DFT results

We ran LDA+U on HfZrO4 [P-4m2] and found that its theoretical band gap is 4.2 eV.
We ran PBE0@PBE on Mg3SSe2 [P3m1, No. 156] (under uniaxial strain of -1% in the [11-20] direction) and found that its theoretical smallest direct gap is 4.175 eV.
When MnPt4Ni3 [P4mm, No. 99] is calculated with DFT (PBEsol), the volume is 13 Å³ per atom.
When HgCdSeTe [Pmm2] is calculated with r2SCANh, the theoretical band gap is 0.6 eV.